Computed values

According to DFT-r2SCAN, a substitutional N impurity at the O site (4-fold site) in InAlO3 in R32 (doped with 16.7% nitrogen) has a calculated energy gap between occupied and unoccupied states of 1.096 eV.
According to DFT-HSE06, a substitutional N impurity at the O site (next to 2 La, 2 Lu and 1 Y) in La2YLuO6 in Pm (1/24 substitution) has a calculated energy gap between occupied and unoccupied states of 2.317 eV, a cell spin magnetic moment of 1 Bohr magnetons and a highest spin moment of any atom of 0.749 Bohr magnetons.
At the DFT-PBEsol level, a substitutional As impurity at the Si site (site 1 of 3) in SnGe6Si3 in Cm (1/9 substitution) shows a calculated energy gap between occupied and unoccupied states of 0.000 eV.
At the AM05 level, a neutral Zn-on-Ti antisite defect in B2 TiZn (supercell of 32 atoms) shows a calculated energy gap between occupied and unoccupied states of 0.000 eV.
At the PBE+D3(BJ) level, a substitutional Sn impurity at the As site (next to 1 Al and 3 Tl) in TlAlPAs in P3m1 (doped with 12.5% tin) (remark: doubtful: the moment doesn't fit the electron count, so bands are partly filled on this k-mesh) shows a calculated energy gap between occupied and unoccupied states of 0.000 eV.
According to DFT-PBE, In substituting for Pb (site 2 of 4) in Pb3S2Se in Cmmm (16.7% In) has a calculated energy gap between occupied and unoccupied states of 0.000 eV.
According to DFT-r2SCAN, a substitutional B dopant in a sheet of C (in-plane strain εxx = εyy = +2%, 5.56% B) has a calculated energy gap between occupied and unoccupied states of 0.000 eV.
According to GFN1-xTB (tight binding), WMo3S6Se2 in P3m1 (remark: doubtful: it relaxed to a cell whose proportions differ from the given one's by over 8%) has a calculated energy gap between occupied and unoccupied states of 0.120 eV.
At the DFT-r2SCAN level, a substitutional N impurity at the O site (site 5 of 6) in SnSiO4 in P2 (doped with 8.33% nitrogen) shows a calculated energy gap between occupied and unoccupied states of 1.331 eV.
At the DFT-PBE level, Ge7Si in P3m1 shows a calculated energy gap between occupied and unoccupied states of 0.034 eV.
According to DFT-PBE, neutral interstitial Mo in W3MoSSe7 in P3m1 (supercell of 36 atoms) has a calculated energy gap between occupied and unoccupied states of 0.000 eV.
According to PBE+D3(BJ), InGa4Sb5 in Cm has a calculated energy gap between occupied and unoccupied states of 0.000 eV.